Computed values

## monoclinic hafnium(IV) oxide (P2_1/c), Sr_Hf–V_O, charge +1, spin 1/2, on the O site with 3 Hf at a mean 2.08 Å, about C1 symmetry
PBEsol on HSE06 geometries results
remark: this charge is never the stable one
net spin on all the Hf atoms: -0.03 electrons
net spin on all the O atoms: 1.02 electrons
net spin on all the Sr atoms: 0.01 electrons

## the reaction CoH(PF3)4(g) + 2 SiH3CH3(g) → CoSi2(s) + 4 PF3(g) + 5/2 H2(g) + 2 CH4(g)
ωB97M-V with measured sublimation enthalpies and rev-vdW-DF2's formation energy of the solid results
remark: this method missed its lab check
reaction enthalpy at 298 K: -1.27 eV

## amorphous multicomponent oxide with In, Ga and Zn cations in a mole ratio of 1:4:1, O atom (bonded to 1 Ga and 2 Zn at 1.84 to 1.91 Å), defect-free, quenched sample 8
HSE06 on r2SCAN geometries results
remark: such values missed their lab check; a learned potential made the glass
quadrupole coupling C_Q of ¹⁷O: 4.54 MHz

## 10-cation-layer α-Ga2O3(10-10) slab (corundum, R-3c) in vacuum, indexed on a 5.0 × 5.0 × 13.4 Å cell, with 3 H2O taken up on each face per 67 Å² cell
PBEsol on r2SCAN+rVV10 geometries results
remark: not checked against measurements
energy relative to the bulk β (C2/m) phase and free H2O at 0 K: 111.6 meV per cation
energy of the crystal that it was cut from relative to the bulk β (C2/m) phase: 24.7 meV per cation

## rutile tin(IV) oxide, Ga_Sn–V_O, charge +2, spin 1/2, about Cs symmetry, nucleus: O with 1 Ga at 1.96 Å and 2 Sn at 2.11 Å, 2.74 Å from the atom with the most spin, mean of 2 alike
PBEsol on HSE06 geometries results
isotropic ¹⁷O hyperfine coupling a: -2.74 MHz
axial ¹⁷O hyperfine coupling b (A∥ = a + 2b): -9.39 MHz
quadrupole coupling eQVzz/h of ¹⁷O: 5.69 MHz
net spin on the atom (in its Voronoi cell): 0.060 electrons

## oxygen vacancy with an added hydrogen atom near the interface of monoclinic HfO2(001) deposited on amorphous SiO2, 0.5 Å into the monoclinic HfO2 from interface 2
TASK results
remark: one site in one model; the same calculation in HSE06 missed its lab check
transition level above valence band of monoclinic HfO2 (+1/-1): 3.97 eV

## the second transition state in the aqueous cleavage of the W-N bond of WO2(OH)-NHWO2OH (a cluster model of the oxidised surface of a nitride of W) by H3PO4, 3 further explicit waters, etchant at 1 mol/L, a path on which the metal first binds the new group; at this point: W-O forms
B3LYP-D4/C-PCM results
W-N distance (bond to the leaving group): 2.197 Å
magnitude of the imaginary frequency: 96 cm-1
W-O distance (forming bond): 2.840 Å
angle between the forming bond and the bond to the leaving group: 72 degrees

## 4H-SiC (P63mc), Si on C's site next to Si on C's site, 4H polytype, charge 0, on the C site with 4 Si at 1.89 Å and the C site with 4 Si at 1.88 to 1.90 Å, atom: C with 4 Si at 1.86 to 1.89 Å, 5.4 Å from the defect
r2SCAN ΔSCF results
remark: such values missed their lab check
core-level C 1s binding-energy shift (relative to the same site in the perfect crystal): -0.13 eV
core-level C 1s binding-energy shift (relative to the mean over C's sites in the perfect crystal): -0.10 eV
initial-state part of the C 1s shift (relative to the same site in the perfect crystal): -0.16 eV
final-state (screening) part of the C 1s shift (relative to the same site in the perfect crystal): 0.03 eV

## zinc-blende Si0.5Ge0.5, B_Si–F_i, an ordered alloy, charge -1, spin 1/2, about C3v symmetry, nucleus: Ge with 1 F at 2.20 Å and 3 Si at 2.36 Å, with the most spin
HSE06 results
remark: this charge is never the stable one; probably depends on the cell's size
net spin on the atom (in its Voronoi cell): 0.301 electrons
net s spin on the atom (in its PAW sphere): 0.018 electrons
net p spin on the atom (in its PAW sphere): 0.137 electrons
net d spin on the atom (in its PAW sphere): 0.006 electrons

## Int2 of Si-O bond breaking in SiF3-OSiH3 by F⁻ in aqueous solution (cluster model of SiO2), 1 further explicit water, etchant at 1 mol/L, associative path; at this point: adduct
ωB97M-V/SMD//B3LYP-D4 results
Si-O Wiberg bond order (bond to the leaving group): 0.61
intrinsic atomic orbital charge on the central Si: 1.98 e
intrinsic atomic orbital charge on the leaving O: -1.04 e

## Mg substitutional at the Mo site of freestanding single-layer 2H-MoSe2
HSE06 results
remark: the spin is unsure; may be a broken-symmetry spin state; such sites, shapes and spins missed their lab check
net spin moment (charge -2): 0.0 μB

## ordered Hf0.5Zr0.5O2 (Pc), Sc_Hf–Sr_Hf, polar orthorhombic phase, Hf and Zr in alternate (001) planes, charge -1, atom: Sc with 8 O at 2.00 to 2.71 Å, part of the defect
r²SCAN results
Bader charge of Sc (ground state): 2.09 e

## a Si dangling bond (backed by two Ge and one O) near the interface of HfO2/SiO2 on Si0.75Ge0.25(001) strained to Si, 0.4 Å into the Si0.75Ge0.25 from interface 4, the lower (001) face of Si0.75Ge0.25 against SiO2, total charge +1, reaction: Si-H → H in one of that atom's back bonds
HISS + transition-state theory with a kT/h prefactor results
remark: one path at one site in one model; a carrier stays in the bands, so the reacting atoms have another charge; the same calculation in HSE06 missed its lab check
log10 of the zero-point-corrected forward rate per second (at 125 °C): -14.0
log10 of the zero-point-corrected forward rate per second (at 400 °C): -2.7

## β-Si3N4 (0001) surface without adsorbates, C atom (in C5HF6O2; bonded to O and 2 C, and to N of the surface; one of 2 alike) of reacted hexafluoroacetylacetone (enol) (split into C5HF6O2 (on N and Si) and H (on N)), coverage 0.67 per nm²
r2SCAN on r2SCAN+rVV10 geometries results
remark: the surface is metastable, as it has a lower form; other products may be lower
Bader charge of C (ground state): 0.88 e
Bader charge of C (with the core hole, counting its charge): -0.15 e
adsorbate's gain of Bader electrons with the core hole (which overstates the charge transfer): 0.73
range of the initial-state C 1s shifts over the like atoms (highest less lowest): 0.07 eV

## bare tetragonal SrTiO3(001), TiO2-ended, ordered monolayer of the phosphonic acid C8H19O3P (R-PO(OH)2 → RPO3H* + H*, R = octyl, H* on a surface anion), 3.3 molecules per nm², 1 per cell
BEEF-vdW on rev-vdW-DF2 geometries results
remark: not checked against measurements
reaction energy per molecule (from the uncoated surface and the gas, negative if favourable): -3.16 eV

## amorphous Na2Si2O5, reaction Na-O + NH3 → Na-NH2 + H-O of one molecule with one Na-O bond, at one 2.2 Å bond picked for a low transition state and for a low product, with the attacked Na bonded to 3 O, and the leaving O to 1 Si and 2 Na at angles of 87° and 145° to the bond
transition-state theory on r2SCAN+rVV10 results
remark: not checked against measurements; a learned potential made the glass; other bonds change too; may be several orders of magnitude too high; the search is unsure in glasses with a metal; no tunnelling or back reaction
log10 of the rate constant in s⁻¹ (once the molecule is beside the bond, 25 °C): -2.4

## antipolar Pbca Hf0.5Zr0.5O2 with a cation-site La fraction of 6.25% and O-site vacancy fractions of 1.56% compensating plus 1.56% uncompensated, stress-free, one quasi-random Hf15Zr15La2O62 cell
r²SCAN results
remark: not checked against measurements
computed band gap (counting any defect levels): 0.70 eV

## the reaction MoBr* + H* → Mo* + HBr* on Si-terminated hexagonal MoSi2(10-11)
rev-vdW-DF2 results
remark: this method missed its lab check; the saddle is mainly another motion than the bond's breaking
activation barrier from the separately adsorbed reactants: 2.44 eV

## zinc-blende indium monophosphide, P_In–P_In, charge 0, atom: P with 4 P at 2.25 to 2.82 Å, part of the defect
HSE06 ΔSCF on r2SCAN geometries results
remark: such values missed their lab check, which had only other elements; one k-point can split like atoms by about 0.3 eV
core-level P 2p binding-energy shift (relative to the perfect crystal): 1.82 eV

## fluorinated α-Al2O3(0001) with 10.2 F/nm², ligand transfer F* + AlCl(CH3)2 → Cl* + AlF(CH3)2, which hands Cl to a top Al atom (originally bonded to 2 O and 2 F; already with 1 Cl in place of as many F), 1.37 nm² cell
RPBE//r2SCAN+rVV10 results
remark: not checked against measurements; the starting surface has a lower form
adsorption energy before reaction (negative if bound): -0.72 eV
reaction energy (from the separated reactants to the separated products): 1.23 eV

## gaseous Zn(Me-amd)2, name: bis(N,N'-dimethylacetamidinato)zinc
binary-encounter-Bethe (BEB) theory on G0W0 levels//ωB97X-D3(BJ) results
remark: not checked against measurements
electron energy at the peak of the ionization cross section: 79 eV

## the gas-phase dissociative ionization e⁻ + TeMe(OtBu) → TeMe⁺ + OtBu + 2 e⁻
CCSD(T)//ωB97X-D3(BJ) results
remark: not checked against measurements
thermochemical threshold energy at 0 K: 10.63 eV

## surface reaction SiH3N(CH3)2_ads → N(CH3)2_ads + SiH3_ads at the Si/Ti-terminated (0001) surface of Ti5Si3
optB88-vdW//rev-vdW-DF2 results
remark: not checked against measurements; the program warned about an electronic state
reaction energy (each species adsorbed separately): -0.41 eV

## Sb substituting for Si at the coincidence interface of Si-terminated NiSi2(111) with N-terminated TiN(111), one solute atom per 0.88 nm², matched at 7:12 surface cells, rotated by 10.9°, TiN strained by -2.8% and -2.8%
PBEsol results
remark: the same calculation in r2SCAN missed its lab check; an idealized interface, with no sites tried inside the TiN; the fracture surfaces are metastable; the conductor would break within itself first
Rice-Wang change in the work of separation per solute atom (negative if embrittling) (solute on the NiSi2 fracture surface): -1.78 eV

## (110)-oriented rutile TiO2 whose chlorinated surface holds 2.6 terminal and 2.6 bridging Cl ligands per square nanometre, etch step *TiCl2 + *O + HF(g) + HF(g) → *TiCl2-F + *O-H + HF(g), where F is shared with Ti (HF splitting its H-F bond over TiCl2 and O, with a second HF as the proton's relay), at a site where one Ti atom starts bonded to O at 1.83, O at 1.84, O at 1.96, O at 2.01, Cl at 2.47, Cl at 2.50 Å, 1.15 nm² cell
RPBE//r2SCAN+rVV10 results
remark: not checked against measurements; a barrierless path may exist; a higher saddle may lie on the way; includes the strain of a crowded layer; sensitive to the slab's thickness; the barrier may be largely the molecule's release from another site; the saddle covers only a later part of the step
activation barrier (from the adsorbed state): 1.25 eV
transition-state energy (relative to the separated reactants): 0.83 eV

## aqueous cleavage of the Si-O bond of SiF-O at a corner of the cube Si8O12, whose other corners bear H (a cluster model of SiO2) by OH⁻, 3 further explicit waters, etchant at 1 mol/L, associative path
ωB97M-V/SMD//B3LYP-D4 results
remark: this method missed its lab check; the change with temperature is unreliable
Gibbs energy barrier at 80 °C (largest rise from the reactants or any minimum reached first): 65.5 kJ/mol
log10 of the Eyring rate per bond in s⁻¹ (80 °C, 1 mol/L of etchant): 3.2

## gas-phase dissociative ionization e⁻ + SnMe3(GeH3) → SnMe3 + GeH3⁺ + 2 e⁻
CCSD(T)//ωB97X-D3(BJ) results
remark: not checked against measurements
thermochemical threshold energy at 0 K: 10.81 eV

## TS(SiCl(CH3)3 + Br → SiCl(CH2)(CH3)2 + HBr, gas-phase abstraction), doublet path
ωB97X-D3(BJ) results
C-H distance (breaking bond): 1.81 Å
C-H Mayer bond order (breaking bond): 0.16
Br-H distance (forming bond): 1.47 Å
Br-H Mayer bond order (forming bond): 0.86

## tetragonal (P42/nmc) HfO2 co-doped with 6.25 at.% Sc and 3.12 at.% Mo (cation basis), stress-free, one quasi-random Hf29Sc2MoO64 cell
HSE06 on r2SCAN+rVV10 geometries results
remark: not checked against measurements
highest filled level relative to the polar Pca21 phase's (aligned at the anions): -0.14 eV
lowest empty level relative to the polar Pca21 phase's (aligned at the anions): 0.33 eV

## reaction Mo((CH3)3CN)2Cl2* + Al* → Mo((CH3)3CN)2Cl* + AlCl* on Mo(110) precovered with 14.3 Al per nm², 1.75 nm² cell
rev-vdW-DF2 results
Mo-Cl distance in the transition state (breaking bond): 2.89 Å
Cl-Al distance in the transition state (forming bond): 2.36 Å
magnitude of the transition state's imaginary frequency (rigid slab): 81 cm-1
zero-point correction to the forward barrier: -0.03 eV

## layered hexagonal AlN co-doped with 8.33 cat% Zn and 8.33 cat% Ti, held flat, clamped to the wurtzite phase's (0001) plane at -2% biaxial strain, one quasi-random Al40Zn4Ti4N48 cell
r²SCAN results
remark: not checked against measurements
lattice constant a: 3.078 Å
lattice constant c: 4.609 Å

## CHF3 on an otherwise clean Cu(100) surface, coverage 0.99 per nm², intact
r2SCAN+rVV10 results
net Bader charge on the adsorbate: -0.05 e
work function change on adsorption: 0.09 eV